Computed values

We ran PET-OMAD-S (machine-learned potential) on monoclinic Cd1 Hg1 S1 Se1 (space group Cm) and found that its transverse speed of sound in a polycrystal is 1.487 km/s and its elastic Debye temperature is 167.2 K.